Relaxed structures from a DFT study of an O vacancy holding one H in amorphous Sn-Zn oxide (Sn:Zn = 2:1)

They can include metastable forms and reference structures, such as a clean host or a free molecule. Learned potentials proposed many of the starting structures, and made any amorphous part.

A periodic cell (HO94Sn38Zn19, charge +1), relaxed in r2SCAN:
152
Lattice="12.5189 0 0 0 12.5189 0 0 0 12.5189" pbc="T T T"
Sn 4.562 5.619 0.117
O 8.005 2.956 0.3
Sn 4.66 11.952 0.317
O 3.211 0.866 0.531
O 11.059 3.999 0.471
O 8.222 0.356 0.586
O 8.72 5.806 0.674
Sn 7.926 10.853 0.683
O 11.139 0.182 0.76
O 1.51 8.803 0.908
Sn 11.587 2.108 1.068
O 7.532 8.351 1.227
Zn 4.98 2.083 1.304
O 3.085 6.604 1.325
Sn 1.787 12.317 1.627
Zn 12.31 5.236 1.69
Sn 3.506 8.696 1.747
O 5.657 5.728 1.793
O 3.569 10.834 1.804
Zn 9.421 8.769 1.901
O 5.549 0.11 2.018
Sn 8.219 1.835 2.037
O 0.761 1.547 2.071
Zn 11.051 11.526 2.334
O 10.1 2.175 2.413
Zn 9.45 5.646 2.404
O 0.529 11.071 2.433
O 6.516 2.731 2.513
O 8.784 10.852 2.469
O 3.887 3.008 2.624
O 11.017 9.518 2.639
O 12.452 7.056 2.652
Sn 6.838 7.183 2.742
Sn 0.468 9.018 2.671
O 1.2 4.312 2.781
O 5.144 8.435 2.928
Sn 5.401 4.244 3.225
O 10.95 4.937 3.182
Zn 2.357 5.878 3.169
O 2.801 0.492 3.335
Sn 2.049 2.549 3.287
O 8.924 7.33 3.264
O 2.377 8.641 3.414
Sn 4.548 11.876 3.549
O 7.897 0.81 3.776
O 7.045 5.313 3.794
O 3.902 5.231 4.176
O 6.408 10.76 4.179
Sn 11.97 6.103 4.422
Sn 8.364 11.347 4.378
O 10.534 11.836 4.426
O 6.897 7.818 4.721
O 0.291 9.326 4.733
Zn 10.967 9.734 4.729
O 0.133 1.603 4.847
O 1.383 6.449 4.867
O 5.126 0.761 4.974
H 4.489 1.493 4.967
Sn 5.38 9.096 4.952
O 4.052 10.656 5.066
O 2.334 3.132 5.212
O 5.688 3.403 5.175
O 9.1 9.642 5.26
Sn 6.985 1.604 5.427
O 10.891 7.542 5.407
Sn 8.831 7.615 5.404
Sn 1.868 8.344 5.516
O 8.943 5.615 5.679
O 3.839 7.894 5.652
O 11.801 4.618 5.821
Sn 7.107 4.891 5.847
Sn 11.437 0.358 5.932
O 8.263 3.076 6.014
Sn 3.846 4.434 6.045
O 7.979 12.378 6.089
Sn 0.475 3.044 6.168
O 5.419 5.856 6.252
Zn 10.037 4.127 6.458
O 2.261 9.763 6.918
Zn 4.641 11.453 6.857
O 11.275 2.13 7.049
O 5.856 8.895 7.018
O 0.416 12.199 7.058
Zn 11.501 7.939 7.217
O 6.35 1.676 7.327
O 1.032 7.41 7.365
Zn 2.277 11.73 7.392
O 10.353 11.849 7.411
O 3.823 3.076 7.549
Sn 4.551 7.282 7.457
O 8.507 7.478 7.467
O 1.307 4.033 7.606
O 3.281 5.689 7.61
Zn 4.352 1.238 7.755
O 7.002 4.678 7.886
O 6.259 11.429 8.026
O 12.079 9.442 8.143
Sn 8.322 11.951 8.054
Zn 0.355 5.631 8.2
O 11.088 6.376 8.233
Sn 7.68 2.881 8.258
O 9.53 3.928 8.399
O 8.93 1.319 8.501
Sn 7.305 8.639 8.573
Sn 1.53 8.948 8.637
Sn 11.938 11.36 8.708
O 8.648 10.121 8.776
Sn 2.801 4.178 9.024
O 5.885 7.106 9.027
O 3.539 8.323 8.96
Sn 10.72 2.174 9.137
O 1.493 10.99 9.206
Sn 9.477 5.994 9.258
O 12.109 3.463 9.481
O 4.84 0.848 9.581
Zn 6.308 5.292 9.671
O 11.742 0.571 9.79
O 4.653 4.367 9.89
O 1.364 5.319 9.952
O 6.049 9.503 10
Sn 5.711 11.554 9.981
O 6.861 2.706 10.126
O 8.652 7.786 10.184
O 7.621 12.277 10.25
O 2.805 2.549 10.327
O 11.201 10.61 10.439
O 8.067 5.182 10.487
Zn 9.654 9.534 10.502
Sn 4.735 8.066 10.633
Sn 4.828 2.526 10.739
O 1.391 8.7 10.668
O 9.637 2.398 10.935
O 10.635 5.393 10.86
Zn 2.058 10.634 11.073
O 3.973 11.29 11.05
Sn 12.456 4.397 11.168
O 3.411 6.453 11.17
Sn 7.829 1.439 11.392
Zn 1.821 1.384 11.511
Zn 11.695 12.017 11.601
O 5.95 6.771 11.686
Sn 9.259 4.311 11.955
O 5.739 1.197 12.074
O 0.413 2.589 12.085
Zn 7.865 7.231 12.055
Sn 1.805 7.319 12.061
O 1.185 12.045 12.131
O 3.866 8.824 12.284
O 6.214 10.824 12.307
O 9.342 9.776 12.431
O 4.698 3.657 12.495
O 0.541 5.841 12.483

A periodic cell (HO94Sn38Zn19, charge +1), relaxed in HSE06:
152
Lattice="12.5189 0 0 0 12.5189 0 0 0 12.5189" pbc="T T T"
Sn 4.558 5.632 0.125
O 8.027 2.957 0.306
Sn 4.667 11.968 0.331
O 3.219 0.867 0.542
O 11.086 3.976 0.467
O 8.237 0.395 0.596
O 8.755 5.78 0.668
Sn 7.946 10.922 0.661
O 11.169 0.197 0.774
O 1.514 8.796 0.908
Sn 11.62 2.11 1.086
O 7.521 8.283 1.228
Zn 5.02 2.111 1.286
O 3.098 6.62 1.319
Sn 1.812 12.323 1.638
Zn 12.333 5.258 1.684
Sn 3.5 8.711 1.739
O 5.649 5.728 1.797
O 3.578 10.842 1.796
Zn 9.386 8.804 1.913
O 5.548 0.114 2.024
Sn 8.242 1.857 2.049
O 0.784 1.55 2.095
O 10.116 2.189 2.402
Zn 9.451 5.673 2.415
O 0.571 11.07 2.442
Zn 11.11 11.553 2.364
O 6.548 2.762 2.503
O 8.727 10.835 2.464
O 3.923 3.02 2.611
O 11.026 9.547 2.612
O 1.246 4.314 2.722
O 12.437 7.078 2.656
Sn 0.471 9.021 2.665
Sn 6.819 7.187 2.75
O 5.128 8.441 2.917
Sn 5.417 4.251 3.231
O 10.969 4.967 3.171
Zn 2.363 5.888 3.177
O 2.829 0.511 3.326
Sn 2.093 2.577 3.255
O 8.909 7.343 3.277
O 2.37 8.63 3.401
Sn 4.563 11.892 3.562
O 7.912 0.828 3.782
O 7.025 5.338 3.81
O 3.903 5.207 4.179
O 6.395 10.774 4.196
Sn 11.949 6.132 4.423
Sn 8.349 11.355 4.37
O 10.525 11.848 4.443
O 6.872 7.842 4.708
O 0.284 9.304 4.72
Zn 10.96 9.744 4.699
H 4.535 1.524 4.935
O 0.095 1.575 4.883
O 1.357 6.458 4.859
Sn 5.35 9.098 4.932
O 5.155 0.784 4.957
O 4.042 10.654 5.042
O 2.293 3.151 5.178
O 5.694 3.407 5.17
O 9.091 9.654 5.212
Sn 7.005 1.603 5.439
O 10.868 7.543 5.414
Sn 8.805 7.641 5.388
Sn 1.852 8.335 5.511
O 3.82 7.888 5.643
O 8.909 5.643 5.69
O 11.79 4.619 5.798
Sn 7.097 4.891 5.857
Sn 11.42 0.35 5.965
O 8.254 3.09 6.015
Sn 3.846 4.417 6.034
Sn 0.445 3.041 6.147
O 7.982 12.376 6.089
O 5.41 5.843 6.264
Zn 10.026 4.194 6.489
O 2.242 9.727 6.919
Zn 4.652 11.342 6.907
O 5.789 8.935 7.011
O 11.276 2.112 7.075
O 0.384 12.152 7.069
Zn 11.469 7.918 7.239
O 6.364 1.69 7.324
Sn 4.527 7.272 7.441
O 1.008 7.398 7.374
O 8.47 7.577 7.402
Zn 2.254 11.705 7.386
O 10.339 11.836 7.431
O 3.793 3.045 7.505
O 1.274 3.983 7.609
O 3.267 5.661 7.581
Zn 4.381 1.214 7.757
O 7.02 4.675 7.888
O 6.289 11.439 8.067
Sn 8.325 11.951 8.057
Zn 0.361 5.615 8.204
O 11.051 6.331 8.223
O 12.065 9.42 8.166
Sn 7.688 2.883 8.262
O 9.527 3.916 8.416
O 8.918 1.312 8.51
Sn 7.277 8.658 8.552
Sn 1.512 8.929 8.638
Sn 11.926 11.336 8.722
O 8.611 10.133 8.81
Sn 2.797 4.138 8.99
O 5.876 7.117 8.997
O 3.521 8.285 8.952
Sn 10.715 2.158 9.138
O 1.478 10.959 9.208
Sn 9.504 5.968 9.326
O 12.083 3.441 9.524
O 4.87 0.845 9.592
Zn 6.312 5.301 9.664
O 11.722 0.553 9.782
O 4.653 4.341 9.83
O 1.378 5.263 9.939
O 6.023 9.497 9.994
Sn 5.737 11.559 10.014
O 6.866 2.709 10.121
O 8.659 7.754 10.152
O 2.826 2.531 10.307
O 7.626 12.29 10.299
O 8.084 5.161 10.509
Zn 9.641 9.529 10.506
O 11.197 10.606 10.453
Sn 4.722 8.05 10.616
Sn 4.838 2.534 10.722
O 1.406 8.681 10.663
O 9.625 2.398 10.929
O 10.661 5.381 10.89
Zn 2.075 10.641 11.065
O 3.998 11.305 11.071
Sn 12.484 4.379 11.18
O 3.407 6.448 11.18
Sn 7.825 1.464 11.397
Zn 1.85 1.391 11.528
O 5.934 6.745 11.649
Zn 11.72 12.018 11.606
Sn 9.289 4.29 11.97
O 5.74 1.222 12.077
O 0.448 2.595 12.113
Zn 7.851 7.185 12.065
Sn 1.82 7.325 12.066
O 1.207 12.043 12.15
O 3.873 8.801 12.278
O 6.227 10.858 12.32
O 9.297 9.777 12.431
O 4.697 3.683 12.461
O 0.555 5.851 12.46

A periodic cell (HO94Sn38Zn19, charge +1), relaxed in r2SCAN:
152
Lattice="12.5189 0 0 0 12.5189 0 0 0 12.5189" pbc="T T T"
O 4.512 3.703 0.035
O 9.117 9.971 0.043
O 0.58 5.71 0.115
Sn 4.556 5.658 0.128
O 4.425 9.08 0.089
O 8.052 3.101 0.38
Sn 4.538 11.172 0.37
O 11.108 3.921 0.496
O 8.219 0.496 0.624
O 8.886 5.932 0.645
O 3.563 0.405 0.704
O 11.155 0.048 0.768
O 1.57 8.563 0.802
Sn 7.718 11.086 0.918
Sn 11.649 1.967 1.026
Zn 4.796 1.932 1.186
O 7.468 8.296 1.284
O 3.239 6.457 1.492
Sn 1.836 12.22 1.588
O 5.798 5.59 1.722
Zn 12.304 5.092 1.798
Sn 3.487 8.466 1.809
Zn 9.321 8.888 1.897
O 3.382 10.602 2.013
O 5.825 11.65 2.01
O 0.814 1.437 2.067
Sn 8.283 1.913 2.079
O 10.197 2.096 2.41
Zn 9.563 5.797 2.382
Zn 11.085 11.502 2.397
O 6.404 2.482 2.472
O 0.558 10.993 2.47
O 3.834 2.882 2.628
Sn 0.493 8.957 2.584
O 8.77 10.854 2.594
O 12.376 7.034 2.698
O 11.03 9.479 2.651
Sn 6.861 7.07 2.768
O 1.179 4.186 2.854
O 5.161 8.304 3
Sn 5.408 4.107 3.144
O 10.909 4.893 3.241
Zn 2.391 5.695 3.152
O 8.942 7.39 3.299
O 2.788 0.399 3.392
Sn 2.011 2.42 3.403
O 2.298 8.399 3.426
Sn 4.528 11.869 3.578
O 7.987 0.831 3.804
O 7.088 5.178 3.752
O 4.002 5.204 4.13
Sn 11.936 6.078 4.455
Sn 8.478 11.372 4.513
O 10.594 11.884 4.462
Zn 11.036 9.622 4.701
O 6.613 10.604 4.698
O 0.183 1.747 4.846
O 6.909 7.638 4.8
O 0.43 9.411 4.803
O 1.387 6.254 4.877
Sn 5.394 8.952 4.957
O 4.118 10.549 5.015
O 5.268 0.513 5.097
O 5.712 3.39 5.155
O 2.36 3.209 5.276
Sn 6.934 1.641 5.367
O 10.949 7.574 5.417
Sn 8.862 7.651 5.43
O 9.231 9.651 5.352
Sn 1.911 8.083 5.526
O 8.974 5.663 5.684
O 3.888 7.754 5.674
Sn 7.133 4.926 5.807
Sn 11.37 0.523 5.928
O 11.787 4.67 5.886
O 8.274 3.126 6
Sn 3.893 4.48 6.008
Zn 1.033 10.765 6.134
Sn 0.531 3.166 6.218
O 8.037 12.471 6.159
O 5.439 5.812 6.347
Zn 5.621 11.437 6.307
Zn 10.025 4.146 6.438
O 2.348 9.605 6.832
O 0.394 12.301 6.929
O 5.888 8.888 7.042
O 11.325 2.239 7.065
O 6.468 1.777 7.332
Zn 11.435 8.026 7.293
O 0.985 7.427 7.361
Sn 4.587 7.325 7.54
O 8.598 7.548 7.518
O 10.354 11.982 7.456
O 3.844 3.238 7.583
O 3.249 5.801 7.594
O 1.264 4.152 7.723
O 12.16 9.691 7.681
Zn 4.684 1.617 7.901
O 7.175 4.838 7.905
O 6.294 11.585 8.063
Sn 8.363 12.072 8.138
Sn 7.762 3.011 8.262
Zn 0.363 5.782 8.307
O 11.096 6.483 8.305
O 8.993 1.456 8.44
O 9.655 4.004 8.432
Sn 7.343 8.681 8.601
Sn 1.542 8.989 8.634
Sn 11.921 11.406 8.712
O 8.632 10.21 8.822
Sn 2.836 4.389 9.043
O 5.908 7.173 9.082
O 3.52 8.364 9.055
Sn 10.713 2.252 9.153
Sn 9.482 6.081 9.292
O 1.307 10.858 9.293
H 2.047 0.667 9.604
O 4.707 0.898 9.622
O 12.331 3.246 9.637
O 11.806 0.648 9.727
Zn 6.37 5.364 9.714
O 4.66 4.582 10.002
O 6.094 9.585 9.97
Sn 5.768 11.675 10.038
O 6.815 2.837 10.061
O 1.339 5.452 10.1
O 8.633 7.853 10.24
O 7.657 12.505 10.16
O 2.761 2.86 10.323
O 0.722 8.25 10.311
Zn 1.061 1.69 10.377
O 11.081 10.639 10.389
O 8.127 5.238 10.532
Zn 2.271 11.909 10.596
Sn 4.783 8.238 10.716
Zn 9.451 9.71 10.66
Sn 4.747 2.652 10.789
O 10.723 5.342 10.828
O 9.609 2.48 10.934
O 4.002 11.108 10.901
Sn 12.477 4.344 11.288
Sn 7.755 1.601 11.431
O 3.392 6.821 11.368
O 5.935 6.808 11.682
Sn 1.474 7.221 11.745
Zn 11.868 11.607 11.785
O 5.788 1.418 12.039
Sn 9.331 4.369 11.991
O 6.338 11.135 12.033
O 0.449 2.483 12.07
Zn 7.842 7.281 12.101
O 1.223 11.78 12.243

A periodic cell (HO94Sn38Zn19, charge +1), relaxed in HSE06:
152
Lattice="12.5189 0 0 0 12.5189 0 0 0 12.5189" pbc="T T T"
O 0.578 5.729 0.087
O 4.409 9.081 0.082
O 9.076 9.974 0.058
Sn 4.551 5.68 0.157
O 8.077 3.091 0.37
Sn 4.541 11.168 0.37
O 11.128 3.915 0.479
O 8.211 0.512 0.622
O 8.91 5.903 0.631
O 3.58 0.395 0.712
O 11.182 0.072 0.797
O 1.57 8.573 0.818
Sn 7.713 11.119 0.921
Sn 11.675 1.984 1.038
Zn 4.809 1.956 1.158
O 7.464 8.243 1.294
O 3.245 6.49 1.502
Sn 1.856 12.231 1.593
O 5.783 5.601 1.746
Zn 12.319 5.119 1.784
Sn 3.491 8.49 1.821
Zn 9.301 8.912 1.91
O 3.393 10.607 2.008
O 5.822 11.642 2.016
O 0.838 1.45 2.08
Sn 8.295 1.918 2.074
O 10.198 2.127 2.386
Zn 9.544 5.814 2.388
Zn 11.136 11.534 2.438
O 6.435 2.514 2.46
O 0.597 11.003 2.491
O 3.864 2.906 2.601
Sn 0.503 8.974 2.599
O 11.046 9.509 2.639
O 8.726 10.848 2.603
O 12.383 7.066 2.708
O 1.209 4.194 2.81
Sn 6.845 7.081 2.791
O 5.154 8.314 3.015
Sn 5.428 4.112 3.151
O 10.928 4.932 3.215
Zn 2.397 5.71 3.163
O 8.929 7.399 3.314
O 2.824 0.425 3.372
Sn 2.056 2.452 3.364
O 2.301 8.424 3.431
Sn 4.537 11.874 3.574
O 7.997 0.844 3.806
O 7.075 5.2 3.765
O 4 5.174 4.135
Sn 11.93 6.096 4.448
Sn 8.478 11.372 4.517
O 10.576 11.901 4.485
Zn 11.026 9.595 4.679
O 6.628 10.588 4.723
O 6.897 7.653 4.802
O 0.425 9.399 4.815
O 0.144 1.71 4.884
O 1.37 6.277 4.869
Sn 5.387 8.957 4.973
O 4.135 10.56 5.001
O 5.299 0.51 5.072
O 5.724 3.384 5.142
O 2.328 3.213 5.238
O 9.228 9.647 5.33
Sn 6.95 1.644 5.364
O 10.932 7.564 5.418
Sn 8.842 7.659 5.435
Sn 1.908 8.085 5.532
O 8.946 5.677 5.691
O 3.881 7.762 5.685
O 11.778 4.656 5.843
Sn 7.126 4.916 5.812
Sn 11.356 0.513 5.965
O 8.271 3.13 5.992
Sn 3.89 4.464 5.999
Sn 0.507 3.154 6.195
Zn 1.024 10.753 6.155
O 8.033 12.465 6.162
O 5.431 5.793 6.345
Zn 5.656 11.45 6.297
Zn 10.019 4.179 6.455
O 2.338 9.59 6.841
O 0.364 12.272 6.958
O 11.314 2.23 7.082
O 5.872 8.868 7.052
O 6.472 1.789 7.315
Zn 11.426 8.012 7.295
O 0.985 7.424 7.362
O 3.797 3.199 7.531
Sn 4.581 7.301 7.539
O 8.589 7.589 7.5
O 10.341 11.967 7.481
O 3.247 5.77 7.572
O 1.238 4.122 7.705
O 12.153 9.671 7.717
Zn 4.692 1.615 7.895
O 7.172 4.816 7.89
O 6.296 11.594 8.072
Sn 8.356 12.069 8.145
Sn 7.77 3.005 8.254
Zn 0.368 5.775 8.314
O 11.079 6.459 8.297
O 8.985 1.447 8.443
O 9.648 3.996 8.44
Sn 7.332 8.675 8.604
Sn 1.536 8.972 8.637
Sn 11.914 11.389 8.732
O 8.593 10.217 8.847
Sn 2.821 4.351 9.009
Sn 10.708 2.241 9.149
O 5.902 7.168 9.078
O 3.514 8.334 9.054
Sn 9.503 6.076 9.331
O 1.295 10.826 9.31
H 2.034 0.647 9.611
O 4.735 0.904 9.62
O 11.786 0.635 9.723
O 12.313 3.226 9.659
Zn 6.377 5.35 9.694
O 4.665 4.54 9.909
O 6.83 2.839 10.046
O 6.077 9.576 9.971
Sn 5.772 11.677 10.04
O 1.352 5.405 10.08
O 8.638 7.836 10.227
O 7.647 12.515 10.168
O 2.778 2.839 10.294
O 0.741 8.209 10.308
Zn 1.053 1.692 10.379
O 11.081 10.638 10.411
O 8.14 5.232 10.535
Zn 2.269 11.882 10.604
Sn 4.777 8.224 10.71
Zn 9.44 9.714 10.673
Sn 4.755 2.667 10.762
O 10.736 5.329 10.832
O 9.602 2.478 10.92
O 4.019 11.124 10.908
Sn 12.496 4.341 11.283
Sn 7.752 1.615 11.421
O 3.386 6.82 11.386
O 5.914 6.798 11.677
Sn 1.487 7.245 11.775
Zn 11.872 11.618 11.804
O 5.794 1.463 12.024
Sn 9.351 4.349 11.986
O 6.334 11.151 12.043
O 0.469 2.498 12.085
Zn 7.831 7.236 12.112
O 1.23 11.788 12.266
O 4.507 3.744 12.506
